DFT results

At the r2SCAN level, a Ga atom (bonded to 5 O; to 4 O without the defect; 3.24 Å from the defect) at an O vacancy (charge +2; the missing O was bonded to 1 In and 2 Ga; nearest metals In at 2.4 Å, Ga at 2.5 Å, Ga at 2.6 Å, Ga at 2.8 Å and Ga at 3.2 Å) in amorphous In-Ga oxide (In:Ga = 1:2) (remark: such values missed their lab check; a learned potential made the glass; includes a lasting rearrangement of the glass) shows a ⁷¹Ga C_Q of 22.6 MHz and an asymmetry parameter of the nuclear quadrupole interaction of 0.77.
At the HSE06 on r2SCAN geometries level, a Ga atom (bonded to 4 O; 2.66 Å from the defect) at an O vacancy with one H 2.0 Å away (charge -1; as H on metal; the missing O was bonded to 2 Ga and 2 Zn; the metals nearest to the vacant site are Ga at 1.5 Å, Zn at 1.6 Å, Ga at 2.0 Å, Zn at 2.7 Å and Zn at 2.8 Å) in amorphous ternary oxide containing gallium and zinc in a mole ratio of 2 to 1 (remark: such values missed their lab check; a learned potential made the glass; metals trap two of the electrons; the sign means little, as η is near 1) shows a ⁷¹Ga C_Q of -12.4 MHz.
At the r2SCAN level, a Ga atom (bonded to 5 O; 2.75 Å from the defect) at an O vacancy (charge 0; the missing O was bonded to 3 Ga; nearest metals Ga at 1.4 Å, Ga at 1.7 Å, Ga at 2.8 Å, Ga at 3.1 Å and Ga at 3.3 Å) in amorphous ternary oxide containing indium and gallium in a mole ratio of 1 to 5 (remark: such values missed their lab check; a learned potential made the glass; includes a lasting rearrangement of the glass) shows a ⁷¹Ga C_Q of 9.4 MHz and an asymmetry parameter of the nuclear quadrupole interaction of 0.62.
According to LAK on r2SCAN geometries, a Ga atom (neighbours O at 1.86, 1.87, 1.95 and 2.17 Å; H at 1.75 Å; nearest metal Ga at 2.93 Å; 1.75 Å from the defect) at an O vacancy holding one H (charge +1; as H on metal; the missing O was bonded to 1 In, 1 Ga and 1 Zn; nearest metals Ga at 1.9 Å, In at 2.2 Å, Zn at 2.2 Å, Ga at 3.4 Å and Ga at 3.6 Å) in amorphous mixed oxide of indium, gallium and zinc in the atomic proportions 1:4:1 (remark: such values missed their lab check; a learned potential made the glass) has a ⁷¹Ga C_Q of 22.3 MHz and an asymmetry parameter of the nuclear quadrupole interaction of 0.78.
According to HSE06 on r2SCAN geometries, a Ga atom (bonded to 5 O; to 4 O without the defect; 3.72 Å from the defect) at interstitial H (charge +1; as a hydroxyl; nearest metals Ga at 2.5 Å, In at 2.7 Å, In at 2.9 Å, Zn at 3.1 Å and Ga at 3.1 Å) in amorphous mixed oxide of indium, gallium and zinc in the atomic proportions 2:3:1 (remark: such values missed their lab check; a learned potential made the glass) has a ⁷¹Ga C_Q of 11.0 MHz.
At the LAK on r2SCAN geometries level, a Ga atom (bonded to 4 O; 3.96 Å from the defect) at an O vacancy with one H 2.8 Å away (charge -1; as H on metal; the missing O was bonded to 3 Ga; the metals nearest to the vacant site are Ga at 1.5 Å, Ga at 1.6 Å, Ga at 2.3 Å, Ga at 2.9 Å and Ga at 3.1 Å) in amorphous ternary oxide containing gallium and zinc in a mole ratio of 5 to 1 (remark: such values missed their lab check; a learned potential made the glass; metals trap two of the electrons) shows a ⁷¹Ga C_Q of 8.2 MHz.
At the LAK on r2SCAN geometries level, a Ga atom (bonded to 5 O at 1.87 to 2.03 Å) (the lower in coupling of 2 such) in non-crystalline Ga₂O₃ (melt-quench model no. 7, without defects) (remark: such values missed their lab check; a learned potential made the glass) shows a ⁷¹Ga C_Q of -15.1 MHz.